DFT results

Calculations on Ge–H bond scission by OH⁻(aq) in the SiGe model cluster GeH(SiH3)F–H (3 additional explicit water molecules, 1 M etchant, associative pathway, not the lowest path found) with LC-ωPBE-D3(BJ)/SMD//B3LYP-D4 (remark: this method missed its lab check; rough, as a constrained structure stands in for a saddle; ωB97M-V's barriers for Ge and SiGe are far above those from measured etch rates) yield a ΔG‡ at 25 °C (maximum rise in G from the reactants or any prior minimum) of 106.4 kJ/mol.
Calculations on aqueous Si-Si hydrolysis in SiGe modeled as the SiH2(OH)-Si(SiH3)2GeH3 cluster (3 additional explicit water molecules, pure water, direct pathway without an adduct) with ωB97M-V/SMD//B3LYP-D4 (remark: this method missed its lab check) yield a ΔG‡ at 25 °C (maximum rise in G from the reactants or any prior minimum) of 77.0 kJ/mol and a lg(k/s⁻¹) per bond from Eyring theory in pure H2O at 25 °C of -0.7.
Calculations on the aqueous cleavage of the Si-N bond of Si(NH2)-NH at a corner of the cage Si4(NH)6, whose other corners bear H (a cluster model of silicon nitride) by HF2⁻ (3 further explicit waters, etchant at 1 mol/L, an alternative to the lowest path found, associative path) with ωB97M-V/SMD//B3LYP-D4 (remark: this method missed its lab check; ωB97M-V's Si-N barriers are far below those from measured etch rates) yield a ΔG‡ at 25 °C (maximum rise in G from the reactants or any prior minimum) of 43.2 kJ/mol.
With LC-ωPBE-D3(BJ)/SMD//B3LYP-D4, we obtain for Si-N bond breaking by 2 HF (aqueous, Si3N4 cluster model Si(NHSiH3)2(OH)-NHSiH3) (3 additional explicit water molecules, 1 M preassociated etchant, alternative associative pathway, not the lowest path found) (remark: this method missed its lab check; the vibrations don't confirm a saddle; ωB97M-V's Si-N barriers are far below those from measured etch rates) a ΔG‡ at 25 °C (maximum rise in G from the reactants or any prior minimum) of 51.2 kJ/mol.
With PBE0-D3(BJ)/SMD//B3LYP-D4, we obtain for water-induced Ga–As bond scission in aqueous Ga(OH)2(H2O)-AsH2 (a molecular model of GaAs) (pure-water hydrolysis, 2 explicit water molecules added) (remark: this method missed its lab check; the metal has fewer neighbors than in many solids, so may react far more easily than its film; the metal may hold too few waters; ωB97M-V's barriers on metals are below measured ones) a ΔG‡ at 25 °C (maximum rise in G from the reactants or any prior minimum) of 69.3 kJ/mol and a lg(k/s⁻¹) per bond from Eyring theory in pure H2O at 25 °C of 0.6.
Calculations on aqueous Si–N bond cleavage by H2O, assisted by H3PO4, in the hydrogen-rich nitride or polysilazane cluster model SiH2(NH2)-NHSiH3 (3 additional explicit water molecules, 1 M etchant, associative pathway, not the lowest path found) with LC-ωPBE-D3(BJ)/SMD//B3LYP-D4 (remark: this method missed its lab check; rough, as a constrained structure stands in for a saddle; ωB97M-V's Si-N barriers are far below those from measured etch rates) yield a ΔG‡ at 25 °C (maximum rise in G from the reactants or any prior minimum) of 34.4 kJ/mol.
With ωB97M-V/SMD//B3LYP-D4, we obtain for the aqueous cleavage of the Hf-O bond of Hf(OH)3-OZr(OH)3 (a cluster model of doped or mixed HfO2) by F⁻ (3 further explicit waters, etchant at 1 mol/L, an alternative to the lowest path found, a path on which the metal first binds the new group) (remark: this method missed its lab check; the metal has fewer neighbors than in many solids, so may react far more easily than its film; the metal may hold too few waters; ωB97M-V's barriers on metals are below measured ones; forms with a further bridge, which can be much lower, were left out) a ΔG‡ at 25 °C (maximum rise in G from the reactants or any prior minimum) of 60.9 kJ/mol.
With ωB97M-V/SMD//B3LYP-D4, we obtain for aqueous Sc-O scission with HF as the etching species (Sc(OH)2(H2O)-OSc(OH)2(H2O) cluster for Sc2O3) (3 additional explicit waters, etchant concentration 1 mol/L, via initial coordination of the entering group to the metal) (remark: this method missed its lab check; the metal has fewer neighbors than in many solids, so may react far more easily than its film; the metal may hold too few waters; ωB97M-V's barriers on metals are below measured ones; forms with a further bridge, which can be much lower, were left out) a ΔG‡ at 25 °C (maximum rise in G from the reactants or any prior minimum) of 54.7 kJ/mol and a log10 of the pseudo-first-order Eyring rate constant per bond in s⁻¹ at 25 °C and 1 mol/L etchant of 3.2.